1. HgZn3S3Te (P3m1): Stillinger-Weber (force field) shear modulus (Hill average) 33.56 GPa, Young's modulus (Hill average) 90.15 GPa, elastic constant C11 161.9 GPa, elastic constant C12 83.22 GPa, elastic constant C13 63.79 GPa, elastic constant C33 127.7 GPa